Computed values

r2SCAN run on PtTbGe₂ (space group Immm, No. 71) finished: ε′(633 nm) = 5.6, absorptive part ε2 of the complex permittivity for 633 nm light = 20
r2SCAN run on RuMoWV (space group F-43m, No. 216) finished: ε′(633 nm) = 8.4, absorptive part ε2 of the complex permittivity for 633 nm light = 36